First-principles data

Formula & Symmetry & Case & Method & Remark & Result \\
\hline
Hf$_{4}$ZnInN$_{2}$ & #187 & Hf$_\text{In}^{0}$ center, 32-atom cell, from the pure elements & DFT (LDA) & doubtful: it includes the strain energy of another functional's geometry & E$_{f}$ 1.12 eV \\
LaPdCuSn$_{2}$ & #129 & - & DFT (r2SCAN) & - & E$_{f}$ -0.69 eV per atom \\
Ni2As & Fm-3m & (111) surface, 15.6 Å film & DFT (LDA) & doubtful: it includes the strain energy of another functional's geometry & specific surface energy 1.02 J/m2 \\
K$_{2}$TeBr$_{4}$ & #139 & - & AM05 & - & volume 37.9 A^3/atom \\
Zr3Pt2PdZn3 & P31m & neutral B interstitial, 27-atom cell & hybrid DFT (HSE06) & - & DOS near E$_{F}$ (about ±0.4 eV) 0.447 states/eV per atom \\
WO3 & P212121 & S substituting for O (site 3 of 3), 1 in 24 & DFT (PBEsol) & doubtful & a-axis length 5.332 Å; length of lattice vector b 5.446 Å; c-axis lattice parameter 7.581 Å; volumetric strain based on volume per atom 0.837 % \\
Y2PTe & R3m & S substituting for P, 14.3% S & DFT (r2SCAN) & - & DOS near E$_{F}$ (about ±0.4 eV) 0.418 states/eV per atom \\
AuCu$_{2}$Zn(100) surface & #119 & 3.8 Å film & optB88-vdW & doubtful: it includes the strain energy of another functional's geometry & specific surface energy 1.33 J/m2 \\
Sr$_{5}$CaSeTe$_{5}$ & #8 & - & PET-MAD-S 1.6+D3(BJ) (machine-learned potential) & - & volume 34.8 A^3/atom \\
La$_{2}$YLuO$_{6}$ & #14 & - & hybrid DFT (HSE06) & - & theoretical width of the largest electronic gap close to E$_{F}$ 6.385 eV; theoretical gap between the highest occupied and lowest unoccupied levels 6.385 eV \\
CoI2O6 & P21 & - & r2SCAN+rVV10 & - & largest atomic spin magnetic moment 2.651 Bohr magnetons \\
Mg$_{6}$In$_{2}$N & #225 & - & DFT (PBEsol) & - & DOS near E$_{F}$ (about ±0.4 eV) 0.402 states/eV per atom \\
Pt8Pd & - & (110) film, about 12 Å thick ({100} on the underlying cubic axes) & MS1 & - & vacuum work function 5.75 eV \\
TaV2Ru & F-43m & (110) surface, 4.3 Å film & PET-OMat-S (machine-learned potential) & - & specific surface energy 2.40 J/m2 \\
delta-Pd$_{2}$Al$_{3}$(10$\bar{1}$0) surface & #164 & 14.6 Å film & DFT (PBEsol) & - & theoretical electronic band gap 0.00 eV \\
tetraberyllium boride(100) surface & #129 & 8.3 Å film & DFT (r2SCAN) & - & DOS near E$_{F}$ (about ±0.2 eV) 0.171 states/eV per atom \\
Fr$_{2}$AgAsBr$_{6}$ & #225 & Cs$_\text{Fr}$ center, 1 in 8 & PET-MAD-S 1.6 (machine-learned potential) & - & substitution energy E$_{sub}$ -0.03 eV \\
MnCoSi$_{2}$ & #123 & Co$_\text{Si}^{0}$ center, 32-atom cell & DFT (r2SCAN) & - & average displacement of first-nearest-neighbor atoms away from the defect site 0.040 Å; largest host-atom relaxation distance 0.051 Å \\
ZrRhCuSi$_{2}$(100) surface & #119 & 3.7 Å film & r2SCAN+SOC & - & vacuum work function 4.22 eV \\
CdNiF$_{4}$(100) surface & #65 & 10.4 Å film & PBEsol+U & - & largest atomic spin magnetic moment 1.864 Bohr magnetons \\
NpSeO5 & P21/m & sheet, 2 layers & rVV10 & doubtful: the run may have ended in a false, metastable or unconverged electronic or spin state & cleavage energy 0.55 J/m2 \\
tungsten(IV) oxide(110) surface & #225 & 6.9 Å film & DFT (r2SCAN) & - & mean distance to the closest neighbouring atom 2.031 Å; height difference between the highest and lowest nuclei in the film 5.433 Å; shortest interatomic distance d$_{min}$ 2.002 Å \\
Mg2SnSiAs4 & I-4 & - & GLLB-SC & - & effective mass of electrons 0.15 mₑ \\
H2Cd2O3 & - & neutral H vacancy in a sheet, 28-atom cell & r2SCAN+D4 & doubtful & vacuum work function 4.80 eV \\